Simulation summary

Q: What does r2SCAN+rVV10 give for Ac2CaGe2 [P4/mbm]?
A: The formation energy from the elements is -0.8 eV per atom.